Simulation summary

A Ge-for-Si substitution paired with a N-for-O substitution in α-quartz SiO2 (charge 0, spin 1/2, about C1 symmetry, nucleus: O with 2 Si at 1.61 Å, 3.13 Å from the atom with the most spin) was studied in r²SCAN on HSE06 geometries (remark: in a test radical the isotropic part was over 25% off the all-electron value), where its ¹⁷O isotropic hyperfine coupling constant equals -1.46 MHz and its axial component of the ¹⁷O hyperfine tensor, (A∥ − A_iso)/2 equals -0.86 MHz.